## Ge5La5Pt2 (C2/m)
DFT (r2SCAN) results
interband ε2 (3 eV): 13
interband ε2 (5 eV): 8.3

## SeTeTi (P21/m)
hybrid DFT (HSE06) results
computed band gap: 0.00 eV

## CsFeS2 (Immm)
r2SCAN+rVV10 results
electron density of states mass: 6.7 m_e
effective density of conduction states at 300 K: 4.3e+20 per cm³
distance to the next conduction band of its spin: 0.01 eV
hole mass: 1.5 m_e
hole density of states mass: 3.4 m_e
effective density of valence states at 300 K: 1.6e+20 per cm³

## Ag6InZn (P4/mmm)
DFT (r2SCAN) results
reflectance (450 nm): 78 %
reflectance (550 nm): 80 %
reflectance (633 nm): 84 %
reflectance (650 nm): 83 %

## Ge2HfPd7 (I4/mmm)
DFT (r2SCAN) results
resistivity times mean free path along worst axis: 31.0 ×10⁻¹⁶ Ω m²

## Mg4PdIn3 (P4/mmm)
DFT (r2SCAN) results
mean Bader basin volume (Mg): 7.3 Å³
mean Bader basin volume (Pd): 30.5 Å³
mean Bader basin volume (In): 35.8 Å³

## RbNiCrF6 (P312)
r2SCAN+U results
electron density of states mass: 12 m_e
effective density of conduction states at 300 K: 1.1e+21 per cm³
distance to the next conduction band of its spin: 0.01 eV
distance to the conduction bottom of the other spin: 0.90 eV
hole mass: 32 m_e
hole density of states mass: 17 m_e

## Mn4AlSnC2 (P-6m2)
DFT (r2SCAN) results
largest spin moment within a sphere: 2.54 μB
best other order less best altermagnet: -16 meV per magnetic atom

## Nb2C (P-3m1)
DFT (r2SCAN) results
interband ε2 (0.5 eV): 60
interband ε2 (0.75 eV): 47
interband ε2 (1 eV): 36
interband ε2 (1.25 eV): 28
interband ε2 (1.5 eV): 24
interband ε2 (2 eV): 24

## AgMg6Pd2 (P-3m1)
DFT (r2SCAN) results
absorption of a small sphere in water (400 to 700 nm): 21 μm²/μm³
absorption of a small sphere in water (700 to 1350 nm): 3.8 μm²/μm³

## PtZr4 (I4/mmm)
DFT (r2SCAN) results
states at Fermi level with spin-orbit coupling: 0.95 per eV per atom
cohesive energy with spin-orbit coupling: 5.93 eV/atom

## ZrNbCo (Imma)
DFT (r2SCAN) results
nearest neighbours (Nb–Co): 2.59 Å
nearest neighbours (Zr–Co): 2.89 Å

## O12P4Sb (P21)
DFT (r2SCAN) results
mean Bader basin volume (Sb): 13.3 Å³
mean Bader basin volume (P): 2.9 Å³
mean Bader basin volume (O): 16.8 Å³

## AmC2FO6Ra (R-3m)
DFT (r2SCAN) results
other spins edge below the valence band top: 1.02 eV
other spins edge above the conduction band bottom: 2.57 eV

## B2Ti2V (P4/mbm)
DFT (r2SCAN) results
remark: metallic, and in good metals electrons carry most of the heat
electronic thermal conductivity by Wiedemann Franz at 300 K: 29 W/(m K)
bulk over shear modulus: 1.22
longitudinal sound speed: 9.08 km/s
transverse sound speed: 5.69 km/s
mean sound speed: 6.26 km/s
Debye temperature: 832 K
minimum lattice thermal conductivity: 2.3 W/(m K)

## CuLa2Zn (P4/mmm)
DFT (r2SCAN) results
plasma frequency: 4.43 eV
rms Fermi velocity: 4.08 ×10⁵ m/s
resistivity times mean free path: 13.0 ×10⁻¹⁶ Ω m²
lowest plasma frequency: 4.28 eV
highest plasma frequency: 4.50 eV
resistivity times mean free path along best axis: 12.2 ×10⁻¹⁶ Ω m²